Simulation summary

Within PBEsol at r2SCAN's lattice, a Hf–O defect pair (Hf_{In}–Oᵢ) in bixbyite In₂O₃ (charge +1, C1 symmetry, local vibrational mode: the 2nd highest of 2, an asymmetric Hf-O-In stretch) (remark: its lab check passed, but had no case like this; may lie within the host's longitudinal optical band) is found to have a harmonic wavenumber of 646 cm-1.
Within rev-vdW-DF2, the band of the in-plane vibration of H bonded to three Co (the 3rd highest in wavenumber of 4 such; one mode per cell) on Co(0001), with a full layer of H in fcc hollows (computational cell 0.8 nm² in area) (remark: such values missed their lab check in r2SCAN+rVV10) is found to have a harmonic wavenumber of 993 cm-1.
A Sn–N defect pair (Sn_{Si}–Nᵢ) in Si (charge -1, Cs symmetry, local vibrational mode: the 2nd highest of 3) was studied in PBEsol at r2SCAN's lattice, where its harmonic wavenumber (64-site cell, one k-point) equals 732 cm-1.
An O–H defect pair (O_{C}–Hᵢ) in 4H-SiC (4H polytype, charge +1, C1 symmetry, local vibrational mode: the 2nd highest of 4, a bend or wag of H across its bonds to Si and Si) was studied in DFT-r2SCAN (remark: the structure may be metastable in r2SCAN), where its harmonic wavenumber equals 1089 cm-1 and its harmonic wavenumber (¹⁸O in place of ¹⁶O at the defect's O) equals 1085 cm-1.
A gain peak (mostly the C-H stretch of CH bonded to two C) in the infrared difference spectrum (after less before, reacting groups only, field normal to the surface, 20 cm-1 line width) of the step O-H* + Hf(MeCp)2Me(OMe) → O-Hf(MeCp)2(OMe)* + CH4 on hydroxylated α-Al2O3(0001), with 15.3 bridging OH per nm² (1.4 nm² cell) was studied in r2SCAN+rVV10 (remark: such values missed their lab check in r2SCAN+rVV10; the product may have lower forms), where its harmonic wavenumber equals 3180 cm-1.
Zr on Hf's site next to interstitial N in monoclinic HfO2 [P21/c] (charge -1, at a 3-fold site of O, C1 symmetry, local vibrational mode: the only one, mainly a stretch of O-N) was studied in PBEsol at r2SCAN's lattice (remark: its lab check passed, but had no case like this), where its harmonic wavenumber equals 878 cm-1.
gaseous IrCl2Br⁻ (doublet, anion of: bromodichloroiridium) was studied in ωB97X-D3(BJ) (remark: a ground state's spin is unsure), where its harmonic wavenumber (mode 1 of 6 in ascending order) equals 70 cm-1, its harmonic wavenumber (mode 2 of 6 in ascending order) equals 81 cm-1, its harmonic wavenumber (mode 3 of 6 in ascending order) equals 127 cm-1, its harmonic wavenumber (mode 4 of 6 in ascending order) equals 275 cm-1, its harmonic wavenumber (mode 5 of 6 in ascending order) equals 344 cm-1 and its harmonic wavenumber (mode 6 of 6 in ascending order) equals 347 cm-1.
Within r2SCAN+rVV10, a gain peak (mostly the O-H stretch of hydrogen-bonded OH bonded to Si) in the infrared difference spectrum (after less before, reacting groups only, field normal to the surface, 20 cm-1 line width) of the step O-H* + O-SiCl3* → (O)2SiCl2* + HCl (earlier: SiCl4 binds at O-H and loses Cl as HCl) on amorphous SiO₂ with a surface OH density of 4.1 nm⁻² (computational cell 1.5 nm² in area) (remark: such values missed their lab check in r2SCAN+rVV10; one small patch, and a learned potential made the glass; the product may have lower forms) is found to have a harmonic wavenumber of 3693 cm-1.
Within ωB97X-D3(BJ), gaseous BiF3⁻ (doublet, anion of: bismuth trifluoride) is found to have a harmonic wavenumber (mode 1 of 6 in ascending order) of 50 cm-1, a harmonic wavenumber (mode 2 of 6 in ascending order) of 60 cm-1, a harmonic wavenumber (mode 3 of 6 in ascending order) of 84 cm-1, a harmonic wavenumber (mode 4 of 6 in ascending order) of 383 cm-1, a harmonic wavenumber (mode 5 of 6 in ascending order) of 389 cm-1 and a harmonic wavenumber (mode 6 of 6 in ascending order) of 436 cm-1.
gaseous MoO2S⁺ (doublet, cation of: dioxosulfidomolybdenum) was studied in ωB97X-D3(BJ), where its harmonic wavenumber (mode 1 of 6 in ascending order) equals 186 cm-1, its harmonic wavenumber (mode 2 of 6 in ascending order) equals 203 cm-1, its harmonic wavenumber (mode 3 of 6 in ascending order) equals 358 cm-1, its harmonic wavenumber (mode 4 of 6 in ascending order) equals 486 cm-1, its harmonic wavenumber (mode 5 of 6 in ascending order) equals 1073 cm-1 and its harmonic wavenumber (mode 6 of 6 in ascending order) equals 1126 cm-1.
A C–C defect pair (C_{O}–C_{O}) in Hf1 O4 Zr1 [Pc] (polar orthorhombic phase, Hf and Zr in alternate (001) planes, charge +2, at a 3-fold site of O, C1 symmetry, local vibrational mode: the only one, mainly a stretch of C-C) was studied in RPBE at r2SCAN's lattice (remark: its lab check passed, but had no case like this), where its harmonic wavenumber equals 1848 cm-1.
gaseous GaClBr2⁺ (doublet, cation of: dibromochlorogallium) was studied in ωB97X-D3(BJ), where its harmonic wavenumber (mode 1 of 6 in ascending order) equals 81 cm-1, its harmonic wavenumber (mode 2 of 6 in ascending order) equals 103 cm-1, its harmonic wavenumber (mode 3 of 6 in ascending order) equals 127 cm-1, its harmonic wavenumber (mode 4 of 6 in ascending order) equals 231 cm-1, its harmonic wavenumber (mode 5 of 6 in ascending order) equals 288 cm-1 and its harmonic wavenumber (mode 6 of 6 in ascending order) equals 537 cm-1.